Simulation summary

amorphous HfO2 with 6.7 OH per nm², then modified (added HCl: 0.8 per nm²), recoil ejection of HfCl from the surface, single trajectory, recoil energy 20.41 eV, whole HfCl group kicked along the outward surface normal, 6 Hf–O bonds to the surface, group's Hf atom 3.26 Å below the topmost atom, 1.19 nm² cell, 0 K / r2SCAN molecular dynamics (remark: may be off, as the trajectory didn't conserve energy well; a learned potential made the glass) / potential energy change at 328.33 fs: 15.67 eV
the reaction Cu(P(CH3)3)Cp(g) + 1/2 chd(g) → Cu(s) + 1/2 C6H6(g) + CpH(g) + P(CH3)3(g), chd: 1,3-cyclohexadiene / r2SCAN+rVV10//rev-vdW-DF2 (remark: this method missed its lab check, putting depositions too far uphill) / reaction energy (electronic): -0.38 eV / reaction Gibbs energy at 200 °C with all gaseous species at partial pressures of 1 bar: -1.05 eV / reaction Gibbs energy at 300 °C with all gaseous species at partial pressures of 1 bar: -1.17 eV / reaction Gibbs energy at 400 °C with all gaseous species at partial pressures of 1 bar: -1.29 eV
Ge segregant at the Ta-terminated Cu(111)/WC-type TaN(0001) coincidence interface, solute coverage 1 atom per 0.66 nm², 4:3 coincidence cell, 30° rotation, TaN strained -0.6% and -0.6% / r2SCAN (remark: this method missed its lab check; an idealized interface, with no sites tried inside the TaN; the host has moments that may be an artifact; the conductor would break within itself first) / solute-induced change in the work of separation per solute atom in the Rice-Wang model, solute on the Cu side after fracture (negative = embrittling): -0.39 eV / areal change in interface separation energy caused by the solute, solute left on the Cu surface: -0.09 J m⁻²
h-BN (P63/mmc), Mg on B's site next to O on N's site, at the measured lattice, charge +1, spin 1/2, about Cs symmetry, nucleus: B with 3 N at 1.43 to 1.47 Å, 1.43 Å from the atom with the most spin, mean of 2 alike / PBEsol on HSE06 geometries / isotropic component of the boron-11 hyperfine interaction: -0.30 MHz / ¹¹B anisotropic hyperfine constant b (A∥ = a + 2b): 3.99 MHz / nuclear quadrupole coupling constant of ¹¹B: 3.35 MHz / net unpaired spin inside the atomic Voronoi polyhedron: 0.013 electrons
a-In–Ga–Zn–O with cation ratio In:Ga:Zn = 1:1:4, O atom (bonded to 2 In and 2 Zn; 3.09 Å from the defect) at interstitial H (charge -1; as H on metal; nearest metals Zn at 1.6 Å, Zn at 1.7 Å, In at 2.9 Å, In at 2.9 Å and Zn at 3.0 Å) / r2SCAN (remark: such values missed their lab check; a learned potential made the glass; usually not the lowest form at this charge) / nuclear quadrupole coupling constant C_Q of ¹⁷O: -2.49 MHz / quadrupolar asymmetry: 0.82
HBr adsorbed on the clean GaP(110) surface, adsorbed without dissociation, 0.80/nm² / r2SCAN+rVV10 (remark: this method missed its lab check; at best metastable, as a reacted form is lower in r2SCAN+rVV10) / E_slab+ads − E_slab − E_ads,free: -0.43 eV
the reaction Rh(C2H4)2(Cp)* → Rh(C2H4)2* + (Cp)* on Rh(111) precovered with 1.9 (Cp) per nm², 1.57 nm² cell / harmonic transition-state theory on rev-vdW-DF2 (remark: this method missed its lab check on clean surfaces' barriers; any barrier to entering the layer is left out; only an estimate, as no saddle converged; may be too fast, as any rise to the separated fragments isn't counted) / base-10 logarithm of the reaction probability per incident gas molecule at 300 °C, if not blocked by the layer: -2.8
Cu_3 cluster on the clean IrO2(110) surface, most stable configuration found, no reaction with the surface / PBEsol (remark: the same calculation in r2SCAN+rVV10 missed its lab check; may include a change of the surface itself; the thin slab distorts) / energy gain per atom on clustering of isolated adatoms (positive if clustering is favourable): 0.38 eV / E_detach (one atom to an isolated adatom): 0.30 eV
initially bare Pd(111), after adsorbing 7.6 F per nm², reaction HF(g) → F(surface) + 1/2 H2(g), 0.79 nm² cell / r2SCAN+rVV10 (remark: this method missed its lab check; a rebuilt layer, which a real surface needn't reach; its electronic state is in doubt; r2SCAN+rVV10's magnetism here may be an artefact) / ΔEr averaged over coverage from 0 to this value: 0.43 eV
missing O atom with added H near the Al2O3-on-In-terminated-InP(001) interface, 0.1 Å into the amorphous Al2O3 from interface 1, the upper cation-terminated (001) face of InP against Al2O3 / TASK (remark: one site in one model; includes a wider rearrangement of the stack; the same calculation in HSE06 missed its lab check) / +1/0 trap level above the InP valence band edge: 1.22 eV / 0/-1 trap level above the InP valence band edge: 1.77 eV
α-Al2O3 (R-3c), C on O's site next to interstitial Cu, charge 0, spin 1/2, about C1 symmetry, nucleus: Cu with 1 C at 1.91 Å, 5 O at 2.04 to 2.10 Å and 2 Al at 2.21 to 2.23 Å, part of the defect and with the most spin / PBEsol on HSE06 geometries (remark: transition-metal guests' couplings missed their lab check; much of the isotropic part may be the PAW potential's error; the orbital term is left out, and may be large) / A_iso(⁶³Cu): 560 MHz
zinc-blende gallium monoarsenide, Zn_{Ga}-Si_{Ga} associate, charge 0, Cs symmetry, local vibrational mode: the 3rd highest of 3 / HSE06 at r2SCAN's lattice / harmonic mode frequency ω (64-site supercell, Brillouin zone sampled at one point): 382 cm⁻¹